{"formula": "Ge1 Na1 S7 Sm3", "sg": "P63, no. 173", "xc": "DFT-r2SCAN", "remark": "signs depend on the cell's orientation", "linear electrooptic coefficient r13 (ionic term) [pm/V]": 1.73, "linear electrooptic coefficient r33 (ionic term) [pm/V]": -1.06, "linear electrooptic coefficient r41 (ionic term) [pm/V]": -0.14, "linear electrooptic coefficient r51 (ionic term) [pm/V]": 0.24}
{"formula": "Al1 In1 Se1 Te3 Zn1", "sg": "P1, no. 1", "xc": "r2SCAN and r2SCAN+rVV10", "remark": "signs depend on the cell's orientation", "linear electrooptic coefficient r63 (ionic term) [pm/V]": 1.18, "linear electrooptic coefficient r41 (ionic term) [pm/V]": 0.11, "linear electrooptic coefficient r52 (ionic term) [pm/V]": 0.14, "linear electrooptic coefficient r23 (ionic term) [pm/V]": -0.53, "linear electrooptic coefficient r42 (ionic term) [pm/V]": 0.09, "linear electrooptic coefficient r43 (ionic term) [pm/V]": -0.24}
{"formula": "Li1 O4 Rb2 V1", "sg": "Cmc21, no. 36", "xc": "DFT-r2SCAN", "remark": "signs depend on the cell's orientation", "linear electrooptic coefficient r51 (ionic term) [pm/V]": -1.68, "linear electrooptic coefficient r13 (ionic term) [pm/V]": -1.27, "linear electrooptic coefficient r33 (ionic term) [pm/V]": 1.39, "linear electrooptic coefficient r23 (ionic term) [pm/V]": 0.38, "linear electrooptic coefficient r42 (ionic term) [pm/V]": 0.25}
{"formula": "Cu1 In1 S4 Si1", "sg": "I-4, no. 82", "xc": "DFT-r2SCAN", "remark": "signs depend on the cell's orientation", "linear electrooptic coefficient r51 (ionic term) [pm/V]": -0.01, "linear electrooptic coefficient r13 (ionic term) [pm/V]": 0.21, "linear electrooptic coefficient r63 (ionic term) [pm/V]": -1.76, "linear electrooptic coefficient r41 (ionic term) [pm/V]": -1.41}
{"formula": "Ba1 Cu2 S3 Se1 Sn1", "sg": "P1, no. 1", "xc": "r2SCAN and r2SCAN+rVV10", "remark": "signs depend on the cell's orientation", "linear electrooptic coefficient r22 (ionic term) [pm/V]": 1.28, "linear electrooptic coefficient r43 (ionic term) [pm/V]": -0.76, "linear electrooptic coefficient r32 (ionic term) [pm/V]": -1.64, "linear electrooptic coefficient r11 (ionic term) [pm/V]": -1.00, "linear electrooptic coefficient r21 (ionic term) [pm/V]": 0.12, "linear electrooptic coefficient r62 (ionic term) [pm/V]": 0.72}
{"formula": "Hf1 In2 Mg1 O6", "sg": "R3, no. 146", "xc": "DFT-r2SCAN", "remark": "signs depend on the cell's orientation", "linear electrooptic coefficient r33 (ionic term) [pm/V]": -2.64, "linear electrooptic coefficient r13 (ionic term) [pm/V]": -1.64, "linear electrooptic coefficient r11 (ionic term) [pm/V]": -1.15, "linear electrooptic coefficient r51 (ionic term) [pm/V]": -0.44, "linear electrooptic coefficient r41 (ionic term) [pm/V]": 0.25, "linear electrooptic coefficient r22 (ionic term) [pm/V]": 0.17}
{"formula": "Ca3 Ge1 Se4", "sg": "Pmm2, no. 25", "xc": "r2SCAN and r2SCAN+rVV10", "remark": "signs depend on the cell's orientation", "linear electrooptic coefficient r51 (ionic term) [pm/V]": 92.7, "linear electrooptic coefficient r33 (ionic term) [pm/V]": 8.15, "linear electrooptic coefficient r13 (ionic term) [pm/V]": 1.06, "linear electrooptic coefficient r42 (ionic term) [pm/V]": 2.91, "linear electrooptic coefficient r23 (ionic term) [pm/V]": 0.20}
{"formula": "In1 Sc1 Te3", "sg": "Cmc21, no. 36", "xc": "r2SCAN and r2SCAN+rVV10", "remark": "signs depend on the cell's orientation", "linear electrooptic coefficient r33 (ionic term) [pm/V]": 1.36, "linear electrooptic coefficient r51 (ionic term) [pm/V]": -1.29, "linear electrooptic coefficient r23 (ionic term) [pm/V]": -1.40, "linear electrooptic coefficient r13 (ionic term) [pm/V]": 0.27, "linear electrooptic coefficient r42 (ionic term) [pm/V]": -0.60}
{"formula": "Ca4 Hf4 O11", "sg": "Pm, no. 6", "xc": "DFT-r2SCAN", "remark": "signs depend on the cell's orientation", "linear electrooptic coefficient r31 (ionic term) [pm/V]": 5.37, "linear electrooptic coefficient r53 (ionic term) [pm/V]": 3.91, "linear electrooptic coefficient r11 (ionic term) [pm/V]": 4.53, "linear electrooptic coefficient r51 (ionic term) [pm/V]": -3.41, "linear electrooptic coefficient r13 (ionic term) [pm/V]": -2.92, "linear electrooptic coefficient r42 (ionic term) [pm/V]": -2.02}
{"formula": "Au2 Ba1 Ge1 S2 Se2", "sg": "C2, no. 5", "xc": "r2SCAN and r2SCAN+rVV10", "remark": "signs depend on the cell's orientation", "linear electrooptic coefficient r61 (ionic term) [pm/V]": -2.18, "linear electrooptic coefficient r43 (ionic term) [pm/V]": 2.63, "linear electrooptic coefficient r12 (ionic term) [pm/V]": -1.85, "linear electrooptic coefficient r63 (ionic term) [pm/V]": 2.42, "linear electrooptic coefficient r32 (ionic term) [pm/V]": 0.44, "linear electrooptic coefficient r52 (ionic term) [pm/V]": 0.53}
{"formula": "CdZnTeSe", "sg": "I212121", "xc": "r2SCAN and r2SCAN+rVV10", "remark": "signs depend on the cell's orientation", "linear electrooptic coefficient r63 (ionic term) [pm/V]": 0.45, "linear electrooptic coefficient r41 (ionic term) [pm/V]": 0.38, "linear electrooptic coefficient r52 (ionic term) [pm/V]": 0.34}
{"formula": "CaGeSeO6", "sg": "P312", "xc": "DFT-r2SCAN", "remark": "signs depend on the cell's orientation", "linear electrooptic coefficient r22 (ionic term) [pm/V]": -0.05, "linear electrooptic coefficient r41 (ionic term) [pm/V]": -0.05}
{"formula": "Al2CO", "sg": "Pna21", "xc": "DFT-r2SCAN", "remark": "signs depend on the cell's orientation", "linear electrooptic coefficient r33 (ionic term) [pm/V]": 1.71, "linear electrooptic coefficient r42 (ionic term) [pm/V]": -0.86, "linear electrooptic coefficient r23 (ionic term) [pm/V]": -0.63, "linear electrooptic coefficient r13 (ionic term) [pm/V]": -0.68, "linear electrooptic coefficient r51 (ionic term) [pm/V]": -0.64}
{"formula": "B6 Ba1 F2 O24 Si3 Y6", "sg": "P3m1, no. 156", "xc": "DFT-r2SCAN", "remark": "signs depend on the cell's orientation", "linear electrooptic coefficient r33 (ionic term) [pm/V]": -2.39, "linear electrooptic coefficient r51 (ionic term) [pm/V]": 0.70, "linear electrooptic coefficient r13 (ionic term) [pm/V]": 0.42, "linear electrooptic coefficient r22 (ionic term) [pm/V]": 0.04}
{"formula": "ordered CdSe0.5S0.5", "sg": "I-42d, no. 122", "xc": "r2SCAN and r2SCAN+rVV10", "remark": "signs depend on the cell's orientation", "linear electrooptic coefficient r41 (ionic term) [pm/V]": 1.00, "linear electrooptic coefficient r63 (ionic term) [pm/V]": 0.98}
{"formula": "La1 N4 P1 Zn2", "sg": "I-42m, no. 121", "xc": "DFT-r2SCAN", "remark": "signs depend on the cell's orientation", "linear electrooptic coefficient r63 (ionic term) [pm/V]": 1.06, "linear electrooptic coefficient r41 (ionic term) [pm/V]": 0.44}